Calculated properties

* cubic barium metatitanate, conduction-band electrons: HSE06 + SOC thermopower S with 1e+18 carriers/cm³ at room temperature -601 μV/K, thermopower S with 1e+19 carriers/cm³ at room temperature -404 μV/K, thermopower S with 1e+20 carriers/cm³ at room temperature -218 μV/K, thermopower S with 1e+21 carriers/cm³ at room temperature -80 μV/K
* orthorhombic AgCsCl2, conduction-band electrons: r2SCAN + SOC thermopower S with 1e+18 carriers/cm³ at room temperature -380 μV/K, thermopower S with 1e+19 carriers/cm³ at room temperature -192 μV/K, thermopower S with 1e+20 carriers/cm³ at room temperature -58 μV/K
* WCu2O4 (P-1, No. 2), conduction-band electrons: r2SCAN + SOC (remark: The undoped crystal's own electrons and holes change the coefficient by 10 μV/K or more up to 10¹⁸ per cm³ at 900 K, and the second set's often at heavier doping and lower temperature too. Those values hang on the gap, and on giving electrons and holes the same relaxation time. r2SCAN usually makes a gap too narrow. HSE06 gives these bands a gap of 2.29 eV) thermopower S with 1e+18 carriers/cm³ at room temperature -697 μV/K, thermopower S with 1e+19 carriers/cm³ at room temperature -499 μV/K, thermopower S with 1e+20 carriers/cm³ at room temperature -304 μV/K, thermopower S with 1e+21 carriers/cm³ at room temperature -127 μV/K
* AlZn2AgSe4 (I-42m, No. 121), conduction-band electrons: HSE06 + SOC thermopower S with 1e+18 carriers/cm³ at room temperature -254 μV/K, thermopower S with 1e+19 carriers/cm³ at room temperature -93 μV/K, thermopower S with 1e+20 carriers/cm³ at room temperature -24 μV/K